{"compound": "Y4Ga2N", "system": "slab model of the (001) surface, ≈15-Å-thick layer with the outermost Y substituted by Sc, indices in the ordered crystal's lattice basis", "method": "GGA-PBEsol", "density of states within about 0.2 eV of the Fermi level [states/eV per atom]": 0.654}
{"compound": "Ru5Rh (10-10)", "space_group": "R32, #155", "system": "5.4 Å thick layer", "method": "HSE06 hybrid DFT", "density of states within about 0.2 eV of the Fermi level [states/eV per atom]": 1.017}